DFT results

Calculations on an N atom (in Cl2H2HfN; bonded to 2 H and Hf; accepting an H bond from N) of the adsorbed product of the step N-HfCl3* + NH3 → N-HfCl2(NH2)* + HCl (earlier: HfCl4 binds at N-H and loses Cl as HCl) on β-Si3N4(0001) (6.0 NH2/nm², 6.0 NH/nm²) (adsorbed at a surface density of 0.67 × 10¹⁴ per cm²) with r2SCAN+rVV10 (remark: the product may have lower forms) yield a bond length N-H of 1.02 Å, a bond length N-Hf of 2.11 Å, a hydrogen-bond length from H to its acceptor (accepted from N) of 2.26 Å and a height above the adsorbate-free surface's top heavy atom of 1.3 Å.

Calculations on an N atom (in C16H41N4Nb; bonded to H, 2 C and Nb; donating an H bond to O; N-C 1.49 Å, N-Nb 2.38 Å) of reacted Nb(NtBu)(NEt2)3 (turned into C16H41N4Nb (with H2 from the slab, on O)) on hydroxylated α-cristobalite SiO2(101) (single silanols, 4.9 OH/nm²) (adsorbed at a surface density of 0.61 × 10¹⁴ per cm²) with r2SCAN+rVV10 (remark: other products may be lower) yield a bond length N-H of 1.02 Å, a hydrogen-bond length from H to its acceptor (donated to O) of 2.27 Å and a height above the adsorbate-free surface's top heavy atom of 1.5 Å.